Calculated properties

With r2SCAN with HSE06 band edges, we obtain for Mo on Al's site in Ga3AlP4 (space group P-43m) (an ordered alloy, with the pure elements as reservoirs) (remark: not checked against measurements) a defect formation energy at mid-gap of 2.85 eV and an equilibrium charge state for a mid-gap Fermi level of 0.00 e.
Calculations on a nitrogen-on-arsenic substitution in Al4Sb3As (space group P-43m) (chemically ordered alloy, elemental reservoirs (Δμi = 0 for all species)) with rev-vdW-DF2 with HSE06 band edges (remark: not checked against measurements) yield a defect formation energy at mid-gap of 0.33 eV and an equilibrium charge state for a mid-gap Fermi level of 0.00 e.
With HSE06, we obtain for a molybdenum-on-aluminum substitution in GaAlSb2 (space group P-4m2) (chemically ordered alloy, elemental reservoirs (Δμi = 0 for all species)) (remark: a hybrid suits this metal reservoir poorly; not checked against measurements) a defect formation energy at mid-gap of 3.15 eV, an equilibrium charge state for a mid-gap Fermi level of 0.00 e, a formation energy at the VBM for charge state +1 of 2.65 eV, a formation energy at the VBM for charge state 0 of 3.15 eV and a formation energy at the VBM for charge state -1 of 4.05 eV.
Calculations on Hf on Pb's site in galena (PbS) (space group Fm-3m) (with the pure elements as reservoirs) with HSE06 (remark: a hybrid suits this metal reservoir poorly; not checked against measurements) yield a defect formation energy at mid-gap of -3.22 eV, an equilibrium charge state for a mid-gap Fermi level of 2 e and a formation energy at the VBM for charge state +2 of -4.02 eV.
With HSE06, we obtain for a tellurium-on-phosphorus substitution in zinc-blende boron phosphide (Δμi = 0 for all elements, relative to the elemental phases) (remark: not checked against measurements) a defect formation energy at mid-gap of 3.17 eV, an equilibrium charge state for a mid-gap Fermi level of 1 e and a formation energy at the VBM for charge state +1 of 2.19 eV.